Crystal	Case	Functional	Remark	Initial-state ΔBE(O 1s) vs. the O mean in the defect-free film [eV]	Defect-induced initial-state shift in the O 1s binding energy of the same atom [eV]
low-density amorphous InGaZnO$_4$ (5.53 g/cm³)	O atom (bonded to 1 In and 2 Ga; 2.72 Å from the defect) at an O vacancy holding one H (charge -1; as H on metal; the missing O was bonded to 2 In and 1 Ga; nearest metals Ga at 2.0 Å, In at 2.6 Å, In at 2.9 Å, Ga at 2.9 Å and Zn at 3.3 Å)	DFT (r2SCAN)	not checked against measurements; a learned potential made the glass; metals trap two of the electrons, and in HSE06 such forms are almost never as stable as charge +1; without the cell's charged background, about 0.2 eV higher per unit of positive charge; with the core hole its sign may differ	0.42	0.07